First-principles data

With DFT (PBE), we obtain for Ta₂NbVO₁₀ [Pm, no. 6] (remark: doubtful: it includes the strain energy of another functional's geometry) an excess enthalpy over a mechanical mixture of Pmn21 TaVO₅ and Pmn21 TaNbO₅ of 2.004 meV per atom.